Computed values

Q: What does AM05 give for ordered Sr0.5Ca0.5Cu2O2 (I-4m2) (remark: doubtful: it includes the strain energy of another functional's geometry)?
A: The alloy formation enthalpy from the I41/amd parent compounds SrCu2O2 and CaCu2O2 is 7.277 meV atom⁻¹.